Relaxed structures from a DFT study of As on Si's site next to Te on Si's site in Si (Fd-3m)

They can include metastable forms and reference structures, such as a clean host or a free molecule. Learned potentials proposed many of the starting structures, and made any amorphous part.

A periodic cell (AsSi254Te, charge +2, net moment 1 μB), relaxed in HSE06:
256
Lattice="-10.8781 10.8781 10.8781 10.8781 -10.8781 10.8781 10.8781 10.8781 -10.8781" pbc="T T T"
Si 9.502 12.224 -6.805
Si 12.129 9.346 -6.627
Si 13.636 8.089 -5.37
Si 8.151 8.157 -5.438
Si 10.856 10.895 -5.405
Si 9.514 4.073 -4.075
Si 6.795 6.796 -4.076
Si 4.078 9.519 -4.079
Si 9.502 9.507 -4.063
Si 6.799 12.236 -4.082
Si 12.228 6.76 -4.041
Si 5.439 2.726 -2.721
Si 10.879 2.717 -2.719
Si 8.158 5.439 -2.72
Si 13.601 5.416 -2.696
Si 5.44 8.161 -2.72
Si 10.877 8.154 -2.71
Si 2.721 10.88 -2.72
Si 8.152 10.881 -2.712
Si 5.44 13.597 -2.722
Si 6.799 4.078 -1.358
Si 17.661 4.087 -1.368
Si 4.077 6.805 -1.362
Si 9.514 6.794 -1.354
Si 14.952 6.796 -1.352
Si 1.361 9.523 -1.36
Si 6.795 9.517 -1.356
Si 4.082 12.236 -1.362
Si 9.518 12.235 -1.356
Si 1.362 14.954 -1.36
Si 6.802 14.952 -1.364
Si 4.09 17.66 -1.375
Si 12.234 4.066 -1.347
Si 12.233 9.514 -1.35
Si 2.749 2.827 -0.108
Si 8.167 2.723 -0.004
Si 13.598 2.713 0.006
Si 19.011 2.726 -0.007
Si 5.439 5.441 -0.007
Si 10.879 5.438 0.002
Si 16.31 5.441 0.005
Si 2.722 8.166 -0.003
Si 8.156 8.157 0
Si 13.596 8.157 0.006
Si 0.006 10.878 0.006
Si 5.438 10.879 0
Si 10.876 10.877 0.005
Si 2.72 13.593 -0.002
Si 5.443 16.307 0
Si 2.702 19.003 -0.021
As 1.085 1.635 1.085
Si 14.954 -1.36 1.36
Si 20.38 -1.353 1.373
Si 6.823 1.355 1.364
Si 12.238 1.357 1.362
Si 17.66 1.365 1.355
Si 4.072 4.095 1.373
Si 9.522 4.079 1.363
Si 14.952 4.08 1.362
Si 1.354 6.815 1.355
Si 6.795 6.798 1.362
Si 12.236 6.797 1.363
Si -1.361 9.523 1.362
Si 4.079 9.521 1.36
Si 9.516 9.515 1.361
Si 1.362 12.237 1.362
Si 6.8 12.235 1.358
Si 4.083 14.947 1.356
Si -1.36 14.954 1.363
Si 1.364 17.652 1.364
Si 8.18 -0.003 2.723
Si 13.598 0.002 2.718
Si 19.011 0.002 2.717
Si 5.472 2.741 2.702
Si 10.882 2.722 2.72
Si 16.309 2.722 2.722
Si -0.108 2.827 2.749
Si 8.166 5.445 2.716
Si 13.596 5.44 2.721
Si 2.717 5.464 2.717
Si -0.003 8.166 2.722
Si 5.44 8.162 2.718
Si 10.878 8.159 2.719
Si -2.721 10.88 2.721
Si 2.717 10.877 2.717
Si 8.158 10.876 2.718
Si -0.003 13.593 2.72
Si 5.44 13.591 2.718
Si 2.722 16.295 2.723
Si -0.022 19.003 2.702
Te 2.789 -0.07 2.789
Si 14.956 -4.08 4.078
Si 6.832 -1.365 4.085
Si 12.239 -1.354 4.073
Si 17.667 -1.364 4.083
Si 9.528 1.364 4.083
Si 14.954 1.359 4.08
Si 1.373 4.095 4.073
Si 6.815 4.095 4.091
Si 12.239 4.082 4.082
Si 17.671 4.082 4.077
Si -1.363 6.805 4.077
Si 4.083 6.809 4.083
Si 9.521 6.802 4.081
Si -4.079 9.519 4.078
Si 1.36 9.521 4.08
Si 6.799 9.519 4.078
Si -1.363 12.236 4.082
Si 4.073 12.236 4.073
Si 9.518 12.236 4.074
Si 1.355 14.947 4.083
Si 6.801 14.949 4.074
Si -4.083 14.954 4.08
Si 4.084 17.643 4.085
Si -1.376 17.66 4.091
Si 4.251 1.469 4.252
Si 8.175 -2.73 5.449
Si 13.601 -2.708 5.427
Si 10.884 0.001 5.44
Si 16.313 0.002 5.44
Si -2.722 2.727 5.439
Si 8.168 2.72 5.443
Si 13.596 2.719 5.439
Si -0.008 5.441 5.439
Si 5.44 5.446 5.44
Si 10.878 5.441 5.44
Si 16.314 5.439 5.44
Si -2.721 8.161 5.44
Si 2.717 8.162 5.44
Si 8.158 8.157 5.436
Si 13.595 8.157 5.435
Si 0 10.879 5.438
Si 5.427 10.875 5.427
Si 10.875 10.875 5.432
Si -2.722 13.597 5.44
Si 2.718 13.591 5.44
Si 8.157 13.593 5.433
Si -0.001 16.307 5.443
Si 5.449 16.3 5.449
Si 5.508 -0.038 5.508
Si 2.701 2.741 5.473
Si 6.8 -4.081 6.8
Si 12.234 -4.058 6.777
Si 4.084 -1.365 6.832
Si 9.526 -1.355 6.801
Si 1.364 1.355 6.824
Si 6.837 1.369 6.837
Si 12.24 1.361 6.8
Si -1.359 4.078 6.8
Si 4.09 4.095 6.815
Si 9.524 4.083 6.803
Si 14.958 4.076 6.796
Si -4.077 6.796 6.795
Si 1.361 6.799 6.796
Si 6.801 6.803 6.802
Si 12.24 6.802 6.799
Si -1.357 9.517 6.796
Si 4.078 9.519 6.799
Si 9.515 9.521 6.793
Si -4.083 12.236 6.799
Si 1.358 12.235 6.8
Si 6.777 12.242 6.777
Si 4.074 14.949 6.801
Si 13.603 -5.403 8.123
Si 8.122 10.872 8.123
Si 8.159 -5.44 8.159
Si 5.449 -2.73 8.176
Si 10.883 -2.713 8.157
Si 2.722 -0.003 8.18
Si 8.182 -0.004 8.182
Si -0.004 2.723 8.167
Si 5.443 2.72 8.169
Si 10.88 2.718 8.159
Si -2.72 5.439 8.159
Si 2.716 5.445 8.166
Si 8.158 5.439 8.158
Si 13.594 5.432 8.152
Si -5.438 8.157 8.151
Si 0 8.157 8.156
Si 5.436 8.157 8.158
Si 10.871 8.158 8.157
Si -2.712 10.881 8.152
Si 2.718 10.876 8.158
Si 5.432 13.593 8.157
Si 12.209 -6.738 9.457
Si 9.51 -4.064 9.51
Si 6.801 -1.355 9.526
Si 4.083 1.364 9.529
Si 9.531 1.363 9.532
Si 1.362 4.079 9.522
Si 6.803 4.083 9.524
Si -1.354 6.795 9.514
Si 4.08 6.802 9.522
Si 9.519 6.798 9.52
Si -4.063 9.507 9.503
Si 1.361 9.515 9.516
Si 6.793 9.521 9.516
Si -6.806 12.224 9.503
Si -1.357 12.235 9.518
Si 4.074 12.236 9.518
Si 9.457 12.267 9.457
Si 10.77 10.849 10.771
Si 10.871 -5.414 10.871
Si 8.157 -2.713 10.883
Si 5.44 0.001 10.884
Si -2.719 2.717 10.879
Si 2.72 2.722 10.883
Si 8.159 2.718 10.88
Si 0.002 5.438 10.879
Si 5.44 5.441 10.879
Si 10.874 5.431 10.874
Si -2.71 8.154 10.878
Si 2.718 8.159 10.878
Si 8.156 8.158 10.871
Si -5.406 10.895 10.857
Si 0.004 10.877 10.876
Si 5.431 10.875 10.875
Si -6.627 9.346 12.129
Si 9.457 -6.738 12.209
Si 6.776 -4.057 12.234
Si 4.073 -1.354 12.239
Si 1.362 1.357 12.238
Si 6.8 1.361 12.241
Si -1.347 4.066 12.234
Si 4.082 4.082 12.239
Si -4.041 6.76 12.229
Si 1.362 6.797 12.236
Si 6.799 6.802 12.24
Si -1.35 9.514 12.234
Si 8.122 -5.403 13.604
Si 5.427 -2.708 13.601
Si 2.717 0.002 13.598
Si 0.006 2.713 13.598
Si 5.438 2.719 13.597
Si -2.697 5.416 13.602
Si 2.721 5.439 13.596
Si 8.152 5.431 13.594
Si -5.37 8.089 13.636
Si 0.006 8.157 13.596
Si 5.435 8.157 13.596
Si 4.078 -4.08 14.956
Si 1.36 -1.36 14.954
Si 4.079 1.359 14.954
Si 1.361 4.079 14.953
Si -1.352 6.796 14.953
Si 5.44 0.002 16.313
Si 2.722 2.722 16.31
Si 0.005 5.441 16.311
Si 5.44 5.439 16.314
Si 4.083 -1.364 17.667
Si 1.354 1.365 17.66
Si -1.368 4.087 17.662
Si 4.077 4.082 17.671
Si 2.717 0.002 19.011
Si -0.007 2.726 19.012
Si 1.373 -1.353 20.381

A periodic cell (AsSi254Te, charge +1), relaxed in HSE06:
256
Lattice="-10.8781 10.8781 10.8781 10.8781 -10.8781 10.8781 10.8781 10.8781 -10.8781" pbc="T T T"
Si 9.511 9.515 -9.501
Si 9.511 12.22 -6.796
Si 12.168 9.386 -6.667
Si 13.634 8.105 -5.386
Si 8.153 8.158 -5.438
Si 10.865 10.883 -5.41
Si 5.435 16.317 -5.436
Si 9.515 4.074 -4.075
Si 6.796 6.797 -4.078
Si 12.23 6.773 -4.053
Si 4.08 9.52 -4.081
Si 9.507 9.507 -4.065
Si 6.798 12.241 -4.084
Si 5.436 2.725 -2.721
Si 10.879 2.717 -2.718
Si 8.157 5.438 -2.719
Si 13.599 5.424 -2.705
Si 5.442 8.163 -2.719
Si 10.877 8.154 -2.71
Si 2.721 10.879 -2.72
Si 8.154 10.884 -2.717
Si 5.438 13.598 -2.721
Si 9.519 1.358 -1.359
Si 6.796 4.078 -1.358
Si 12.236 4.071 -1.352
Si 17.673 4.077 -1.358
Si 4.077 6.805 -1.368
Si 9.515 6.794 -1.354
Si 14.954 6.795 -1.353
Si 1.361 9.52 -1.361
Si 6.799 9.521 -1.36
Si 12.235 9.514 -1.351
Si 4.081 12.237 -1.361
Si 1.362 14.956 -1.359
Si 4.091 17.663 -1.371
Si 2.772 2.809 -0.09
Si 10.881 0 -0.002
Si 8.163 2.722 -0.003
Si 13.6 2.718 0.002
Si 5.436 5.44 -0.006
Si 10.879 5.437 0.002
Si 16.314 5.44 0.002
Si 2.721 8.161 -0.003
Si 8.157 8.159 -0.001
Si 0.002 10.876 0.002
Si 5.439 10.879 0
Si 2.72 13.594 -0.002
Si 5.444 16.308 -0.001
Si 2.714 19.008 -0.013
As 0.702 2.018 0.703
Si 14.957 -1.359 1.358
Si 6.817 1.354 1.365
Si 12.238 1.362 1.357
Si 17.668 1.368 1.352
Si 4.082 4.086 1.378
Si 9.519 4.078 1.362
Si 14.956 4.08 1.362
Si 1.351 6.807 1.352
Si 6.794 6.8 1.357
Si 12.236 6.798 1.362
Si -1.361 9.52 1.361
Si 4.078 9.519 1.358
Si 9.517 9.517 1.361
Si 1.357 12.237 1.357
Si 6.8 12.235 1.358
Si 4.083 14.949 1.357
Si -1.359 14.956 1.362
Si 1.365 17.658 1.365
Si 10.883 -2.721 2.719
Si 16.315 -2.719 2.717
Si 8.176 -0.003 2.723
Si 13.599 0.008 2.712
Si 19.02 0.003 2.716
Te 2.669 0.051 2.669
Si 5.468 2.732 2.714
Si 10.881 2.721 2.72
Si 16.315 2.722 2.721
Si 8.161 5.443 2.714
Si 13.597 5.44 2.721
Si 2.716 5.456 2.716
Si -0.003 8.161 2.721
Si 5.439 8.16 2.717
Si 10.878 8.159 2.719
Si -2.72 10.879 2.721
Si 2.712 10.876 2.712
Si 8.158 10.877 2.719
Si -0.002 13.594 2.72
Si 5.44 13.592 2.719
Si 2.723 16.299 2.723
Si -0.013 19.008 2.714
Si -0.091 2.81 2.772
Si 14.958 -4.078 4.077
Si 6.83 -1.368 4.087
Si 17.672 -1.361 4.08
Si 12.24 -1.347 4.066
Si 9.527 1.363 4.083
Si 14.957 1.362 4.078
Si 1.378 4.087 4.082
Si 6.813 4.09 4.091
Si 12.239 4.081 4.081
Si -1.368 6.805 4.077
Si 4.08 6.804 4.08
Si 9.518 6.799 4.077
Si -4.081 9.52 4.08
Si 1.358 9.519 4.078
Si 6.797 9.518 4.077
Si -1.362 12.237 4.081
Si 4.066 12.236 4.066
Si 9.518 12.236 4.078
Si 1.357 14.949 4.083
Si 6.803 14.951 4.076
Si 4.087 17.646 4.087
Si -1.371 17.663 4.091
Si 4.211 1.429 4.211
Si 13.6 -2.699 5.419
Si 10.883 0.001 5.44
Si 16.315 0.002 5.439
Si -2.721 2.725 5.436
Si 8.168 2.721 5.444
Si 13.597 2.72 5.439
Si -0.006 5.44 5.436
Si 5.44 5.445 5.44
Si 10.877 5.44 5.438
Si -2.719 8.163 5.442
Si 2.717 8.16 5.439
Si 8.159 8.156 5.435
Si 13.595 8.159 5.437
Si 0 10.879 5.439
Si 5.419 10.875 5.419
Si 10.875 10.876 5.437
Si -2.721 13.598 5.438
Si 2.719 13.592 5.44
Si 8.158 13.595 5.436
Si -5.436 16.317 5.435
Si -0.001 16.308 5.444
Si 8.175 -2.731 5.451
Si 5.493 -0.037 5.493
Si 2.714 2.732 5.468
Si 5.451 16.301 5.451
Si 14.955 -6.791 6.793
Si 6.805 -4.086 6.805
Si 12.234 -4.046 6.765
Si 4.087 -1.368 6.83
Si 9.525 -1.356 6.803
Si 1.365 1.354 6.817
Si 6.825 1.368 6.825
Si 12.24 1.361 6.8
Si -1.358 4.078 6.796
Si 4.091 4.09 6.813
Si 9.524 4.083 6.803
Si 14.955 4.079 6.799
Si -4.078 6.797 6.796
Si 1.357 6.8 6.794
Si 6.801 6.802 6.801
Si 12.235 6.803 6.798
Si -1.36 9.521 6.799
Si 4.077 9.518 6.797
Si 9.51 9.521 6.793
Si -4.084 12.241 6.798
Si 1.358 12.235 6.8
Si 6.765 12.242 6.765
Si 4.076 14.951 6.803
Si 13.599 -5.387 8.106
Si 8.107 10.877 8.107
Si 10.877 -8.158 8.159
Si 8.164 -5.445 8.164
Si 5.451 -2.731 8.175
Si 10.881 -2.716 8.158
Si 2.723 -0.003 8.176
Si 8.173 -0.002 8.173
Si -0.003 2.722 8.163
Si 5.443 2.721 8.168
Si 10.88 2.719 8.16
Si -2.719 5.438 8.157
Si 2.714 5.444 8.161
Si 8.159 5.441 8.159
Si 13.592 5.437 8.154
Si -5.438 8.158 8.153
Si -0.001 8.159 8.157
Si 5.435 8.156 8.159
Si 10.872 8.162 8.157
Si -2.717 10.884 8.154
Si 2.719 10.877 8.158
Si 5.436 13.595 8.158
Si 12.248 -6.74 9.459
Si 9.52 -4.075 9.521
Si 6.803 -1.356 9.525
Si -1.359 1.358 9.519
Si 4.083 1.363 9.527
Si 9.526 1.362 9.526
Si -4.075 4.074 9.515
Si 1.362 4.078 9.519
Si 6.803 4.083 9.524
Si -1.354 6.794 9.515
Si 4.077 6.799 9.519
Si 9.52 6.801 9.52
Si -9.501 9.515 9.511
Si -4.065 9.507 9.507
Si 1.361 9.517 9.517
Si 6.793 9.521 9.51
Si -6.796 12.22 9.511
Si 4.077 12.236 9.518
Si 9.459 12.228 9.459
Si 10.788 10.826 10.788
Si 8.158 -8.157 10.877
Si 10.877 -5.439 10.877
Si 2.719 -2.721 10.883
Si 8.158 -2.716 10.881
Si -0.002 0 10.881
Si 5.44 0.001 10.883
Si -2.718 2.717 10.879
Si 2.72 2.721 10.881
Si 8.16 2.719 10.881
Si 0.002 5.437 10.879
Si 5.438 5.441 10.877
Si 10.875 5.435 10.875
Si -2.71 8.154 10.877
Si 2.719 8.159 10.878
Si 8.158 8.162 10.872
Si -5.41 10.884 10.866
Si 5.437 10.876 10.875
Si 9.459 -6.739 12.248
Si 6.765 -4.045 12.234
Si 4.066 -1.347 12.24
Si 1.357 1.362 12.238
Si 6.8 1.361 12.24
Si -1.352 4.071 12.236
Si 4.081 4.081 12.239
Si -4.053 6.773 12.23
Si 1.362 6.798 12.236
Si 6.798 6.803 12.235
Si -6.668 9.387 12.169
Si -1.351 9.514 12.235
Si 8.106 -5.387 13.599
Si 5.418 -2.699 13.6
Si 2.712 0.008 13.599
Si 0.002 2.718 13.6
Si 5.439 2.72 13.597
Si -2.705 5.425 13.599
Si 2.721 5.44 13.597
Si 8.154 5.437 13.592
Si -5.386 8.105 13.634
Si 6.793 -6.791 14.955
Si 4.077 -4.078 14.958
Si 1.358 -1.359 14.957
Si 4.078 1.362 14.957
Si 1.362 4.08 14.956
Si 6.799 4.079 14.955
Si -1.353 6.795 14.954
Si 5.439 0.003 16.315
Si 2.721 2.722 16.315
Si 0.003 5.439 16.314
Si 4.08 -1.361 17.672
Si 1.352 1.368 17.668
Si -1.358 4.077 17.673
Si 2.716 0.003 19.02

A periodic cell (AsSi254Te, charge +2, net moment 1 μB), relaxed in DD-r2SCAN (8.5% exact exchange):
256
Lattice="-10.8755 10.8755 10.8755 10.8755 -10.8755 10.8755 10.8755 10.8755 -10.8755" pbc="T T T"
Si 9.5 12.222 -6.805
Si 12.124 9.343 -6.624
Si 13.631 8.088 -5.369
Si 8.148 8.156 -5.437
Si 10.853 10.893 -5.404
Si 9.511 4.073 -4.074
Si 6.792 6.795 -4.075
Si 4.076 9.517 -4.078
Si 9.499 9.505 -4.062
Si 6.797 12.233 -4.082
Si 12.225 6.759 -4.04
Si 5.437 2.726 -2.72
Si 10.876 2.717 -2.718
Si 8.156 5.438 -2.719
Si 13.597 5.415 -2.696
Si 5.438 8.16 -2.72
Si 10.874 8.153 -2.709
Si 2.72 10.877 -2.72
Si 8.149 10.879 -2.711
Si 5.438 13.594 -2.722
Si 6.797 4.077 -1.358
Si 17.656 4.087 -1.368
Si 4.075 6.804 -1.362
Si 9.511 6.793 -1.354
Si 14.948 6.795 -1.352
Si 1.36 9.521 -1.36
Si 6.793 9.515 -1.356
Si 4.08 12.234 -1.362
Si 9.515 12.232 -1.356
Si 6.8 14.948 -1.364
Si 1.361 14.951 -1.36
Si 4.089 17.656 -1.376
Si 12.231 4.065 -1.346
Si 12.23 9.512 -1.349
Si 2.745 2.826 -0.107
Si 8.164 2.723 -0.004
Si 13.594 2.713 0.006
Si 19.006 2.726 -0.007
Si 5.437 5.44 -0.007
Si 10.876 5.437 0.002
Si 16.306 5.44 0.005
Si 2.721 8.164 -0.003
Si 8.153 8.156 0
Si 13.592 8.156 0.006
Si 0.006 10.876 0.006
Si 5.436 10.877 0
Si 10.872 10.875 0.004
Si 2.719 13.59 -0.002
Si 5.441 16.303 -0.001
Si 2.701 18.999 -0.022
As 1.082 1.637 1.083
Si 14.95 -1.36 1.36
Si 20.376 -1.352 1.372
Si 6.82 1.355 1.364
Si 12.234 1.358 1.361
Si 17.655 1.365 1.354
Si 4.07 4.093 1.372
Si 9.519 4.079 1.362
Si 14.948 4.079 1.361
Si 1.353 6.814 1.354
Si 6.793 6.797 1.361
Si 12.233 6.796 1.362
Si -1.361 9.521 1.361
Si 4.078 9.519 1.36
Si 9.513 9.514 1.361
Si 1.361 12.235 1.361
Si 6.798 12.232 1.358
Si 4.081 14.944 1.355
Si -1.361 14.951 1.362
Si 1.363 17.649 1.364
Si 8.177 -0.003 2.722
Si 13.594 0.002 2.717
Si 19.007 0.003 2.716
Si 5.471 2.741 2.702
Si 10.879 2.721 2.72
Si 16.305 2.722 2.721
Si -0.108 2.826 2.746
Si 8.163 5.445 2.715
Si 13.592 5.439 2.72
Si 2.715 5.463 2.716
Si -0.004 8.164 2.721
Si 5.438 8.161 2.717
Si 10.875 8.158 2.718
Si -2.721 10.877 2.72
Si 2.716 10.875 2.717
Si 8.155 10.874 2.717
Si -0.003 13.59 2.72
Si 5.438 13.589 2.717
Si 2.721 16.292 2.722
Si -0.022 18.999 2.702
Te 2.788 -0.07 2.789
Si 14.952 -4.078 4.077
Si 6.829 -1.365 4.084
Si 12.235 -1.353 4.072
Si 17.662 -1.363 4.082
Si 9.525 1.364 4.082
Si 14.95 1.359 4.079
Si 1.372 4.093 4.071
Si 6.813 4.095 4.09
Si 12.236 4.081 4.081
Si 17.666 4.081 4.076
Si -1.363 6.804 4.076
Si 4.081 6.807 4.082
Si 9.519 6.801 4.079
Si -4.079 9.517 4.077
Si 1.359 9.519 4.079
Si 6.797 9.517 4.077
Si -1.363 12.234 4.081
Si 4.071 12.234 4.072
Si 9.515 12.233 4.073
Si 1.354 14.944 4.082
Si 6.799 14.946 4.073
Si 4.083 17.64 4.084
Si -1.376 17.656 4.09
Si 4.251 1.47 4.252
Si 8.173 -2.729 5.448
Si 13.597 -2.707 5.426
Si 10.881 0.002 5.439
Si 16.309 0.002 5.438
Si -2.721 2.726 5.438
Si 8.166 2.72 5.442
Si 13.593 2.719 5.437
Si -0.008 5.44 5.438
Si 5.438 5.445 5.439
Si 10.875 5.441 5.439
Si 16.309 5.439 5.439
Si -2.72 8.16 5.439
Si 2.716 8.161 5.438
Si 8.155 8.156 5.435
Si 13.592 8.156 5.434
Si -0.001 10.877 5.437
Si 5.425 10.873 5.426
Si 10.872 10.873 5.43
Si -2.722 13.594 5.439
Si 2.717 13.589 5.439
Si 8.154 13.59 5.431
Si -0.002 16.303 5.442
Si 5.447 16.297 5.448
Si 5.506 -0.037 5.507
Si 2.701 2.741 5.471
Si 6.798 -4.079 6.798
Si 12.23 -4.056 6.775
Si 4.083 -1.365 6.83
Si 9.523 -1.354 6.8
Si 1.363 1.355 6.821
Si 6.835 1.369 6.836
Si 12.237 1.361 6.798
Si -1.359 4.077 6.798
Si 4.089 4.095 6.814
Si 9.521 4.083 6.801
Si 14.954 4.075 6.794
Si -4.076 6.794 6.793
Si 1.361 6.797 6.794
Si 6.799 6.802 6.8
Si 12.236 6.801 6.797
Si -1.357 9.515 6.794
Si 4.076 9.517 6.797
Si 9.513 9.519 6.791
Si -4.082 12.233 6.797
Si 1.357 12.232 6.798
Si 6.774 12.239 6.775
Si 4.072 14.946 6.8
Si 13.6 -5.401 8.12
Si 13.59 5.43 8.15
Si -5.438 8.156 8.149
Si -2.712 10.879 8.15
Si 8.12 10.87 8.12
Si 8.156 -5.438 8.157
Si 5.447 -2.729 8.173
Si 10.879 -2.712 8.155
Si 2.721 -0.003 8.178
Si 8.179 -0.004 8.18
Si -0.005 2.723 8.165
Si 5.441 2.72 8.167
Si 10.877 2.718 8.158
Si -2.72 5.438 8.156
Si 2.715 5.445 8.164
Si 8.156 5.438 8.156
Si 0 8.156 8.154
Si 5.434 8.156 8.156
Si 10.868 8.157 8.155
Si 2.716 10.874 8.156
Si 5.43 13.59 8.155
Si 12.206 -6.735 9.454
Si 9.507 -4.062 9.508
Si 6.799 -1.354 9.524
Si 4.081 1.364 9.526
Si 9.528 1.363 9.529
Si 1.362 4.079 9.519
Si 6.8 4.083 9.522
Si -1.354 6.793 9.512
Si 4.079 6.801 9.519
Si 9.517 6.797 9.518
Si -4.062 9.505 9.5
Si 1.36 9.514 9.514
Si 6.79 9.519 9.513
Si -6.805 12.222 9.501
Si -1.357 12.232 9.516
Si 4.073 12.233 9.516
Si 9.453 12.264 9.454
Si 10.768 10.848 10.768
Si 10.867 -5.412 10.868
Si 8.154 -2.712 10.88
Si 5.438 0.002 10.881
Si -2.719 2.717 10.876
Si 2.719 2.721 10.88
Si 8.157 2.718 10.878
Si 0.001 5.437 10.876
Si 5.438 5.441 10.876
Si 10.871 5.43 10.872
Si -2.709 8.153 10.875
Si 2.717 8.158 10.876
Si 8.154 8.157 10.868
Si -5.405 10.893 10.854
Si 0.004 10.875 10.873
Si 5.43 10.873 10.873
Si -6.625 9.343 12.125
Si 9.453 -6.735 12.206
Si 6.774 -4.056 12.231
Si 4.071 -1.353 12.236
Si 1.361 1.358 12.235
Si 6.798 1.361 12.238
Si -1.347 4.065 12.231
Si 4.08 4.081 12.236
Si -4.04 6.759 12.225
Si 1.361 6.796 12.233
Si 6.797 6.801 12.237
Si -1.35 9.512 12.231
Si 8.12 -5.401 13.6
Si 5.425 -2.707 13.598
Si 2.716 0.002 13.595
Si 0.006 2.713 13.595
Si 5.436 2.719 13.593
Si -2.696 5.415 13.598
Si 2.72 5.439 13.593
Si 8.149 5.43 13.591
Si -5.369 8.088 13.631
Si 0.005 8.156 13.593
Si 5.433 8.156 13.592
Si 1.36 4.079 14.949
Si -1.353 6.795 14.949
Si 4.076 -4.078 14.953
Si 1.359 -1.36 14.951
Si 4.078 1.359 14.951
Si 6.793 4.075 14.955
Si 5.438 0.002 16.31
Si 2.721 2.722 16.306
Si 0.004 5.44 16.307
Si 5.438 5.439 16.31
Si 4.081 -1.363 17.663
Si 1.353 1.365 17.656
Si -1.369 4.087 17.657
Si 4.075 4.081 17.667
Si 2.715 0.003 19.008
Si -0.008 2.726 19.006
Si 1.372 -1.352 20.377
